Simulation summary

bare Mo(110), reaction Mo(cht)(CO)3 → Mo(cht)(CO)2* + CO* (Mo(cht)(CO)3 = tricarbonyl(cycloheptatriene)molybdenum) at a full inhibitor layer of acetic acid (bound by AcOH → C2H3O* + O* + ½ H2; 3.9 per nm²), less one molecule per cell,, 1.54 nm² cell / rev-vdW-DF2//r2SCAN+rVV10 (remark: not checked against measurements; a higher saddle may lie on the way) / apparent barrier (transition state vs. separated reactants): -1.19 eV / activation barrier from the adsorbed state: 0.30 eV / shift of the transition-state energy by the inhibitor, inhibited less uninhibited surface, each at its best site: 3.75 eV
bare Ru(0001), reaction Ru(tmm)(CO)3 → Ru(tmm)(CO)3* (between the inhibitors; Ru(tmm)(CO)3 = tricarbonyl(trimethylenemethane)ruthenium) at a full inhibitor layer of (3-aminopropyl)triethoxysilane (bound by APTES → SiC9H22NO3* + ½ H2; 1.3 per nm²), 1.57 nm² cell / rev-vdW-DF2//r2SCAN+rVV10 (remark: not checked against measurements; the top may be a constrained point on the way into the layer) / apparent barrier (transition state vs. separated reactants): -0.02 eV / activation barrier from the adsorbed state: 0.46 eV
amorphous SiO2 with 4.1 OH per nm², reaction OH* + Si(OH)(OtBu)3 → C12H27O4Si* + H2O (Si(OH)(OtBu)3 = tris(tert-butoxy)(hydroxy)silane) at a full inhibitor layer of (dimethylamino)trimethylsilane (bound by SiMe3(NMe2) + H* → SiC3H9* + C2H7N; 2.8 per nm²), less one molecule per cell,, 1.45 nm² cell / rev-vdW-DF2//r2SCAN+rVV10 (remark: not checked against measurements; one patch of a glass that a learned potential made; the slab has a lower form) / apparent barrier (transition state vs. separated reactants): 0.74 eV / activation barrier from the adsorbed state: 1.60 eV / shift of the transition-state energy by the inhibitor, inhibited less uninhibited surface, each at its best site: 0.69 eV / E(adsorbed products) − E(separated reactants): 0.25 eV / ΔE<sub>rxn</sub> (separated reactants → separated products): 0.49 eV
amorphous Si3N4 with 4.3 NH2 and 4.3 NH per nm², bis(ethylcyclopentadienyl)ruthenium adsorbed on a full inhibitor layer of pinacolborane (bound by HBpin + H* → BC6H12O2* + H2; 1.7 per nm²), 1.16 nm² cell / transition-state theory on ωB97M-V//r2SCAN+rVV10 (remark: not checked against measurements; one patch of a glass that a learned potential made; the slab has a lower form; with estimated vibrations) / Arrhenius activation energy for molecular desorption (250 °C): 0.79 eV / log10 of the molecular desorption rate constant in s⁻¹ at 150 °C: 8.8 / log10 of the molecular desorption rate constant in s⁻¹ at 250 °C: 10.7 / log10 of the molecular desorption rate constant in s⁻¹ at 350 °C: 11.9
bare Cu(111), dicarbonyl(cyclopentadienyl)cobalt adsorbed on a full inhibitor layer of acetylacetone (enol) (bound by Hacac → C5H7O2* + ½ H2; 2.7 per nm²), less one molecule per cell,, 1.48 nm² cell, gas at 10 Pa / transition-state theory on optB88-vdW//r2SCAN+rVV10 (remark: not checked against measurements; the inhibitors move aside, over an unknown barrier; with estimated vibrations) / common logarithm of the fraction of sites occupied by the intact molecule at equilibrium at 250 °C, disregarding reactions: -3.7
amorphous HfO<sub>2</sub> film surface with an areal OH density of 6.7/nm², reaction CHO2* + H2O → HCOOH + OH* at a full inhibitor layer of HCOOH (bound by HCOOH + OH* → CHO2* + H2O; 6.7 per nm²), surface cell area 1.19 nm², p = 10 Pa / transition-state theory on optB88-vdW//r2SCAN+rVV10 (remark: r2SCAN+rVV10 missed its lab check on layers' densities and losses; a higher saddle may lie on the way; an unconfirmed saddle; one patch of a glass that a learned potential made; with estimated vibrations) / k<sub>B</sub> T² d ln k/dT for the reaction from the adsorbed state at 250 °C: 1.28 eV / log k (base 10, k in s⁻¹) for the surface reaction from the adsorbed state at 250 °C: 3.0 / log10 of the rate constant of the reverse reaction in s⁻¹ at 250 °C: 7.6 / log10 of the reactive sticking coefficient at 250 °C: -8.1
clean W(110) surface, bis(ethylcyclopentadienyl)ruthenium adsorbed on a full inhibitor layer of aniline (bound by aniline → C6H6N* + ½ H2; 2.7 per nm²), surface cell area 1.48 nm² / transition-state theory on r2SCAN+rVV10 (remark: not checked against measurements; with estimated vibrations) / Arrhenius activation energy for molecular desorption (250 °C): 0.91 eV / log10 of the prefactor of molecular desorption in s⁻¹ at 250 °C: 18.2 / log10 of the molecular desorption rate constant in s⁻¹ at 150 °C: 7.3 / log10 of the molecular desorption rate constant in s⁻¹ at 250 °C: 9.4 / log10 of the molecular desorption rate constant in s⁻¹ at 350 °C: 10.8
pristine TiN(100), reaction RuCpEt(CO)2 → Ru(C5H5)(CO)2* + Et* (RuCpEt(CO)2 = dicarbonyl(cyclopentadienyl)(ethyl)ruthenium) at a full inhibitor layer of acetic acid (bound by AcOH → C2H3O2* + ½ H2; 5.6 per nm²), less one molecule per cell,, surface cell area 1.78 nm², p = 10 Pa / transition-state theory on rev-vdW-DF2//r2SCAN+rVV10 (remark: not checked against measurements; with estimated vibrations) / k<sub>B</sub> T² d ln k/dT for the reaction from the adsorbed state at 250 °C: 1.74 eV / log k (base 10, k in s⁻¹) for the surface reaction from the adsorbed state at 250 °C: -3.1 / log10 of the rate constant of the reverse reaction in s⁻¹ at 250 °C: 7.1 / log10 of forward reaction events per site per second at 250 °C, disregarding the reverse reaction: -7.9
amorphous Al<sub>2</sub>O<sub>3</sub> film surface with an areal OH density of 7.2/nm², reaction O-[C4H12NSi]* + WF6 → O-WF5* + [C4H12NSi]F at a full inhibitor layer of bis(dimethylamino)dimethylsilane (bound by SiMe2(NMe2)2 + H* → SiC4H12N* + C2H7N; 1.8 per nm²), surface cell area 1.11 nm², p = 10 Pa / transition-state theory on HSE06-D3(BJ)//r2SCAN+rVV10 (remark: not checked against measurements; an unconfirmed saddle; one patch of a glass that a learned potential made; the slab has a lower form; with estimated vibrations) / log10 of net reaction events per site per second at 400 °C, disregarding competing reactions: -9.1 / log10 of net reaction events per site per second at 550 °C, disregarding competing reactions: -7.6